Q: What does r2SCAN meta-GGA give for NiTi3Y2 (R-3m, rhombohedral)?
A: The atomic volume is 20.2 Å³/atom.